Computed values

Within ωB97M-V/SMD//B3LYP-D4, the second intermediate in the aqueous cleavage of the Si-N bond of Si(NH2)3-NH2 (a cluster model of silicon nitride) by water (3 further explicit waters, in pure water, associative path; at this point: adduct) is found to have a Wiberg bond order (WBO) of the silicon–nitrogen bond to the leaving group of 0.36, an IAO charge on the central Si atom of 1.73 e, an IAO charge on the leaving N of -0.77 e and a Wiberg bond order of the new Si–O bond of 0.57.
Within HSE06-D3(BJ)//r2SCAN+rVV10 with a CCSD(T) cluster correction, the reaction SiCl4(g) + H* → SiCl3* + HCl(g) (exchange with a surface group; the two bonds swap partners) at a surface Si atom on hydrogen-terminated Si(111) surface (1.15 nm² cell) (remark: not checked against measurements) is found to have a pre-reaction adsorption energy (negative = energetically favorable) of -0.39 eV, a final-state energy with the by-product desorbed, referenced to the isolated reactants of 0.38 eV, a pre-desorption reaction energy E_rxn (vs. separated reactants) of 0.19 eV and a volatile by-product desorption energy of 0.20 eV.
HNEtMe adsorbed on a free monolayer of MoS2 (coverage 0.72 per nm², intact) was studied in r2SCAN+rVV10, where its adsorbate charge state from Bader charge analysis (net charge, electron gain negative) equals 0.03 e and its vacuum level shift ΔE_vac due to adsorption equals -0.39 eV.
Within RPBE on rescaled rev-vdW-DF2 geometries, Pt in place of one Cu atom 2.1 Å below the Cu(111) surface (remark: the same calculation in rev-vdW-DF2 missed its lab check on pure metals) is found to have a Pt-for-Cu substitution energy vs. solid platinum and copper of -0.52 eV and a segregation energy relative to the equivalent site 4.1 Å below the surface (negative if this site is favored) of 0.11 eV.
Within r2SCAN-D4//ωB97X-D3(BJ), dissociative electron attachment to gas-phase SiH(OSiH3) forming SiH3O⁻ and SiH (remark: not checked against measurements) is found to have a reaction threshold energy from thermochemistry at 0 K of 1.95 eV.
Within DFT (r2SCAN), monoclinic (P21/c) HfO2 with Sc on 12.5% of the cation sites and Nb on 12.5% of the cation sites (stress-free, one quasi-random Hf24Sc4Nb4O64 cell) (remark: not checked against measurements) is found to have a theoretical energy band gap (counting any defect levels) of 3.24 eV.
An O atom (neighbours Ga at 2.01 Å (which has 5 O), Ga at 2.02 Å (5 O), In at 2.10 Å (4 O), In at 2.25 Å (5 O); 3.41 Å from the defect) at an O vacancy (charge +1; the missing O was bonded to 1 In, 1 Ga and 1 Zn; nearest metals Ga at 1.7 Å, Zn at 2.0 Å, In at 2.1 Å, In at 3.2 Å and Zn at 3.5 Å) in amorphous In-Ga-Zn-O (In:Ga:Zn = 2:3:1) was studied in HSE06 on r2SCAN geometries (remark: not checked against measurements; a learned potential made the glass; this form is never the stable one in HSE06), where its isotropic component of the ¹⁷O hyperfine tensor equals -49.8 MHz, its ¹⁷O HFC tensor principal value of least magnitude equals -40.0 MHz, its principal ¹⁷O HFCC (middle in magnitude) equals -40.2 MHz and its largest-magnitude principal component of the oxygen-17 hyperfine interaction equals -69.2 MHz.
Within r2SCAN+rVV10, the ligand transfer F* + AlCl(CH3)2 → Cl* + AlF(CH3)2, which hands Cl to a top Zr atom (originally bonded to 6 F) on (100)-oriented β-ZrF4 surface (1.54 nm² cell) is found to have a r(Cl-Zr) at the TS, bond formed of 2.45 Å, a r(Al-F) at the TS, bond formed of 1.81 Å, an Al-Cl separation at the saddle point (bond broken in the reaction) of 2.70 Å, a F-Zr separation at the saddle point (bond broken in the reaction) of 2.14 Å and a lower bound on the imaginary frequency of the transition state of 116 1/cm.
A Ga atom (with a share of the trapped electrons; neighbours O at 1.86, 1.88 and 1.94 Å; nearest metal In at 2.66 Å; 1.47 Å from the defect) at an O vacancy (charge 0; the missing O was bonded to 3 In and 1 Ga; nearest metals Ga at 1.5 Å, In at 1.8 Å, In at 2.4 Å, In at 3.3 Å and Ga at 3.3 Å) in amorphous indium gallium oxide with an atomic In:Ga ratio of 3:1 was studied in r2SCAN ΔSCF (remark: not checked against measurements; a learned potential made the glass), where its gallium 2p core-level binding energy minus its mean value in the film without defects equals -0.35 eV.
Within r2SCAN+rVV10, the reaction Hf-O + H2O → Hf-OH + H-O of one molecule with one Hf-O bond in amorphous-phase HfAl2O5 (at one 2.08 Å bond picked as typical, with the attacked Hf bonded to 7 O, and the leaving O to 1 Al and 3 Hf at angles of 100°, 100° and 115° to the bond) (remark: a learned potential made the glass; other bonds change too; the molecule falls apart with no barrier; the attacked bond doesn't fully break) is found to have a ΔE_ZPE for the reaction (starting from the free gas and the empty glass) of 0.11 eV.
Within ωB97M-V/C-PCM//B3LYP-D4, H3O⁺-mediated Ti–O bond hydrolysis in TiF3–OTi(OH)3 (TiO2 cluster model) in aqueous solution (3 further explicit waters, etchant at 1 mol/L, hydrolysis) (remark: this method missed its lab check; the change with temperature is unreliable; probably too high, as the hydronium must stay beside the bond; the metal has fewer neighbors than in many solids, so may react far more easily than its film; the metal may hold too few waters; ωB97M-V's barriers on metals are below measured ones; forms with a further bridge, which can be much lower, were left out) is found to have a log10 of the Eyring rate constant per bond (s⁻¹) at 80 °C and 1 M etchant of 3.5 and a log10 of the Eyring rate constant per bond (s⁻¹) at 160 °C and 1 M etchant of 3.3.
Within ωB97M-V//ωB97X-D3(BJ), gaseous In(O2CH) (name: (formato)indium) is found to have an In 5p AO contribution to the excess-electron MO (optimized anion) of 98 % and an RMS radius of the excess-electron orbital in the relaxed anion of 2.7 Å.
the reaction BN* → B* + N* on Al-terminated RuAl(100) was studied in harmonic transition-state theory on r2SCAN+rVV10//rev-vdW-DF2 (remark: the same calculation in rev-vdW-DF2 missed its lab check on barriers), where its decadic logarithm of the forward rate coefficient in s⁻¹ at 200 °C equals -13.1, its decadic logarithm of the forward rate coefficient in s⁻¹ at 300 °C equals -8.6, its decadic logarithm of the forward rate coefficient in s⁻¹ at 400 °C equals -5.5 and its log10(k_rev/s⁻¹) at 300 °C, per site at unit coverages equals 6.5.
Within r2SCAN+rVV10//rev-vdW-DF2, atomic Co adsorbed on Co/Si-terminated CoSi2(110) (remark: the same calculation in rev-vdW-DF2 missed its lab check) is found to have a formation energy relative to the Co bulk phase of -1.08 eV.
the gas-phase dissociation WOBr4⁺ (rearranged) → WBr4⁺ + O was studied in ωB97M-V//ωB97X-D3(BJ) (remark: not checked against measurements), where its dissociation energy D_0 equals 4.23 eV.
the gas-phase reaction GaCl2(Me-amd) → GaCl2 + Me-amd (Me-amd: N,N'-dimethylacetamidinato) was studied in a collision-limit estimate on ωB97M-V//PBE0-D3(BJ) (remark: not checked against measurements; unsure, as CCSD(T) disagrees), where its log10 of the upper limit to the high-pressure-limit rate constant (s⁻¹) at 200 °C equals -24.7, its log10 of the upper limit to the high-pressure-limit rate constant (s⁻¹) at 300 °C equals -17.0 and its log10 of the upper limit to the high-pressure-limit rate constant (s⁻¹) at 400 °C equals -11.5.
Within hybrid DFT (HSE06), Er-doped wurtzite AlN with Er on 16.7% of cation sites (stress-free, one quasi-random Al40Er8N48 cell) is found to have a static dielectric constant perpendicular to c at fixed strain of 8.78 and an εzz (static, z ∥ c) at constant strain of 11.02.
A C atom (in C5HF6O2; bonded to 3 F and C; one of 2 alike) of reacted hexafluoroacetylacetone (enol) (split into C5HF6O2 (on Zr) and H (on O)) on hydroxylated monoclinic ZrO2(-111), with 4.5 bridging OH per nm² (coverage 0.75 per nm²) was studied in PBEsol ΔSCF on r2SCAN+rVV10 geometries (remark: its lab check passed, but had no case like this; other products may be lower), where its EB(C 1s) (adsorbate-free surface E_vac = 0, calibrated to one experimental line) equals 297.20 eV.
HCOOH(ads) → HCO(ads) + OH(ads) on Br-covered Mo(110), initial Br coverage 5.3 atoms nm⁻² (1.12 nm² cell) was studied in harmonic transition-state theory on r2SCAN+rVV10//rev-vdW-DF2 (remark: the same calculation in rev-vdW-DF2 missed its lab check on clean surfaces' barriers; the layer rearranges into a higher form than its reference, and a lower one may exist), where its decadic logarithm of the forward rate coefficient in s⁻¹ at 200 °C equals 10.6, its decadic logarithm of the forward rate coefficient in s⁻¹ at 300 °C equals 11.1, its decadic logarithm of the forward rate coefficient in s⁻¹ at 400 °C equals 11.4 and its log10(k_rev/s⁻¹) at 300 °C, per site at unit coverages equals -3.0.
Within harmonic transition-state theory on r2SCAN+rVV10//rev-vdW-DF2, the reaction Rh(cod)(Cp)* → Rh(cod)* + (Cp)* on Rh(211) (cod: 1,5-cyclooctadiene) (remark: the same calculation in rev-vdW-DF2 missed its lab check on barriers; the slab's lower magnetic state isn't used) is found to have a decadic logarithm of the forward rate coefficient in s⁻¹ at 200 °C of 10.2, a decadic logarithm of the forward rate coefficient in s⁻¹ at 300 °C of 10.7, a decadic logarithm of the forward rate coefficient in s⁻¹ at 400 °C of 11.1, a log10(k_rev/s⁻¹) at 300 °C, per site at unit coverages of -4.2 and a log10 of the reaction probability per incident gas molecule at 300 °C of 0.0.
The reaction O-H* + Hf(NMe2)4 → O-Hf(NMe2)3* + HNMe2 (Hf(NMe2)4 = tetrakis(dimethylamido)hafnium) at a full inhibitor layer of methanesulfonic acid (bound by MeSO3H + OH* → CH3SO3* + H2O; 3.4 per nm²), less one molecule per cell, on non-crystalline SiO2 with 4.1 surface OH groups per square nanometer (1.45 nm² cell) was studied in r2SCAN+rVV10 (remark: an unconfirmed saddle; one patch of a glass that a learned potential made; the slab has a lower form), where its H–N distance between the reacting atoms in the transition state equals 1.04 Å, its Hf–O distance between the reacting atoms in the transition state equals 3.09 Å, its O–H distance between the reacting atoms in the transition state equals 1.70 Å and its Hf–N distance between the reacting atoms in the transition state equals 2.34 Å.
Within DFT (r2SCAN), a single F-for-O substitution in amorphous-phase In2O3 (at an O site originally bonded to In at 2.10 Å, In at 2.18 Å, In at 2.21 Å, In at 2.22 Å, Fermi level at the conduction band minimum, against ½F2 and ½O2) (remark: a learned potential made the glass; not checked against measurements; one site in one model) is found to have a formation energy at charge +1 of -1.58 eV.
The complex formed by a vanadium-for-Si substitution and interstitial F in 4H-SiC (#186) (4H polytype, charge +2, Cs symmetry, atom: the defect's F, with 1 C and 1 V as neighbours) was studied in DFT (r2SCAN), where its valence angle ∠(C–F–V) equals 163 deg.
Within LAK on r2SCAN geometries, an O atom (bonded to 1 In, 1 Ga and 2 Zn at 1.91 to 2.09 Å) in amorphous InGaZnO4 of low density (5.53 g/cm³) (defect-free, quenched sample 4) (remark: such values missed their lab check; a learned potential made the glass) is found to have a NQCC C_Q for ¹⁷O of 2.15 MHz.